Task: estimate the CCSD(T)//ωB97X-D3(BJ) result for the SiS + S⁻ channel of DEA to gaseous SiS2 (remark: not checked against measurements).
Answer: reaction threshold energy from thermochemistry at 0 K 1.31 eV

Task: estimate the B2GP-PLYP-D3(BJ)//ωB97X-D3(BJ) result for dissociative electron ionization of gaseous GaH3(PH3) to GaH3⁺ (as an ion–neutral complex), PH3 and 2 electrons (remark: not checked against measurements).
Answer: reaction threshold energy from thermochemistry at 0 K 10.65 eV

Task: estimate the B2GP-PLYP-D3(BJ)//ωB97X-D3(BJ) result for the gas-phase dissociative ionization e⁻ + InCl2(OtBu) → InCl2 + OtBu⁺ (rearranged) + 2 e⁻ (remark: not checked against measurements).
Answer: reaction threshold energy from thermochemistry at 0 K 8.92 eV

Q: What does ωB97M-V//ωB97X-D3(BJ) give for the gas-phase electron-impact dissociative ionization e + VOF2 → VOF⁺ + F + 2e (remark: not checked against measurements)?
A: The reaction threshold energy from thermochemistry at 0 K is 14.33 eV.

Task: estimate the CCSD(T)//ωB97X-D3(BJ) result for the gas-phase dissociative ionization e⁻ + SiMe2(NEtMe) → SiMe2⁺ + NEtMe + 2 e⁻ (remark: not checked against measurements).
Answer: reaction threshold energy from thermochemistry at 0 K 10.74 eV

Task: estimate the CCSD(T)//ωB97X-D3(BJ) result for the gas-phase dissociative electron attachment e⁻ + ReCl3 → ReCl2 + Cl⁻ (remark: not checked against measurements).
Answer: reaction threshold energy from thermochemistry at 0 K -0.38 eV

Q: What does r2SCAN-D4//ωB97X-D3(BJ) give for the gas-phase dissociative ionization e⁻ + TaH → Ta + H⁺ + 2 e⁻ (remark: not checked against measurements; a ground state's spin is unsure; an atom's spin-orbit lowering may be too small)?
A: The reaction threshold energy from thermochemistry at 0 K is 16.22 eV.

Q: What does ωB97M-V//ωB97X-D3(BJ) give for electron-impact cracking of HfCl(NH2) gas to HfCl⁺ + NH2 + 2e⁻ (remark: not checked against measurements; the spin-orbit correction may lower a closed shell slightly too much; spin-contaminated)?
A: The reaction threshold energy from thermochemistry at 0 K is 11.53 eV.

Task: estimate the B2GP-PLYP-D3(BJ)//ωB97X-D3(BJ) result for the gas-phase electron-impact dissociative ionization AlH + e⁻ → Al⁺ + H + 2e⁻ (remark: not checked against measurements).
Answer: reaction threshold energy from thermochemistry at 0 K 8.84 eV

Q: What does B2GP-PLYP-D3(BJ)//ωB97X-D3(BJ) give for the gas-phase dissociative electron attachment e⁻ + In(NHMe)3 → In(NHMe)2 + NHMe⁻ (remark: not checked against measurements)?
A: The reaction threshold energy from thermochemistry at 0 K is 2.29 eV.

Q: What does B2GP-PLYP-D3(BJ)//ωB97X-D3(BJ) give for the gas-phase dissociative electron attachment e⁻ + GaI → Ga + I⁻ (remark: not checked against measurements)?
A: The reaction threshold energy from thermochemistry at 0 K is 0.60 eV.

Q: What does r2SCAN-D4//ωB97X-D3(BJ) give for the dissociative attachment process e + WCl2(NH2) → Cl + WCl(NH2)⁻ in the gas phase (remark: not checked against measurements)?
A: The reaction threshold energy from thermochemistry at 0 K is 3.75 eV.